Calculated properties

formula, symmetry, theory, average volume per atom [Å³/atom]
tetragonal BeZn2HgTe4, P-42m, DFT (r2SCAN), 28.6